oxygen vacancy (V_O) in amorphous indium zinc oxide with In:Zn = 1:5, independent structural model 2 with 150 atoms by DD-PBE0 (remark: a learned potential made the glass; not checked against measurements) => transition level below conduction band (+2/0, between each charge's most stable site) -0.29 eV
α-quartz silica in P3_221, no. 154, C_Si–Cu_i, charge +2, spin 1/2, about C1 symmetry, nucleus: O with 1 Si at 1.61 Å and 1 Cu at 1.80 Å, 1.8 Å from the atom with the most spin by r²SCAN on HSE06 geometries (remark: in a test radical the isotropic part was over 25% off the all-electron value) => isotropic ¹⁷O hyperfine coupling a -18.1 MHz, axial ¹⁷O hyperfine coupling b (A∥ = a + 2b) -26.5 MHz
dissociation of adsorbed SiHF2 into SiF2* and H* on Si-terminated Mo3Si(110) by RPBE//rev-vdW-DF2 (remark: not checked against measurements) => reaction energy (each species adsorbed separately) 0.39 eV
low-density a-InGaZnO4 (ρ = 4.75 g/cm³), O atom (bonded to 1 In, 2 Ga and 1 Zn at 1.88 to 2.61 Å), sample 4, generated by quenching, no defect introduced by HSE06 on r²SCAN geometries (remark: such values missed their lab check; a learned potential made the glass) => quadrupole coupling C_Q of ¹⁷O 2.70 MHz
Ni3Si (trinickel silicide) in Pm-3m, no. 221 by GGA-PBEsol (remark: not checked against measurements) => electron-phonon coupling constant λ 0.106, transport electron-phonon coupling constant λ_tr 0.130, logarithmic average phonon energy ω_log 18.4 meV
the reaction CH3CH2CH2C* → CH3CH2CHC* + H* on Al/Sc-terminated Al3Sc(111) by optB88-vdW//rev-vdW-DF2 (remark: not checked against measurements) => reaction energy (each species adsorbed separately) -0.28 eV
substrate-free HfO2 film 4 cation layers thick, cut parallel to the (111) plane of the cubic Fm-3m crystal, bare slab, symmetry preserved by r²SCAN+rVV10 (remark: this method missed its lab check; keeps its phase only while its symmetry is held) => change from the bulk in the spacing between cation layers 1 and 2 (counted from the surface, mean of both faces) -1.6 %, change from the bulk in the spacing between cation layers 2 and 3 (counted from the surface, mean of both faces) 0.8 %
Cu3Al in Pmmn, no. 59, 0.2 atomic percent excess copper, in the setting with a shorter than b by PBEsol + dilute-defect thermodynamics (remark: the same calculation in r2SCAN missed its lab check on diffusion in compounds; a lower path may exist) => effective activation energy at 300 °C of diffusion by the Al antisite-vacancy pair, formation plus migration (along b) 2.66 eV, effective activation energy at 300 °C of diffusion by the divacancy, formation plus migration (along b) 3.31 eV